Relaxed structures from a DFT study of a free-standing (011) film of 3 cation layers cut from non-polar orthorhombic (Pbcn) HfO2; indexed on a 4.9 × 5.7 × 5.2 Å cell, bare

They can include metastable forms, forms that only their symmetry keeps from distorting, and reference structures, such as a clean host or a free molecule. Many lattices were held, and may come from another functional. Learned potentials proposed many of the starting structures, and made any amorphous part.

A film (6 Hf and 12 O atoms), relaxed in r2SCAN+rVV10:
18
Lattice="4.8995 0 0 0 7.7247 0 0 0 19.7" pbc="T T F"
O 4.162 2.157 7.007
O 3.841 5.147 7.569
Hf 2.896 3.524 7.697
O 0.876 7.323 8.102
Hf 4.78 1.219 8.692
O 1.351 4.23 8.962
Hf 0.062 5.84 9.045
O 3.508 2.745 9.348
O 3.622 7.565 9.603
O 1.164 1.66 10.179
O 3.69 4.912 10.69
Hf 2.16 3.36 10.894
O 0.914 6.609 10.958
Hf 2.499 0.237 11.202
O 3.052 1.968 11.929
Hf 4.695 5.591 12.189
O 1.131 4.155 12.402
O 3.308 6.917 12.693
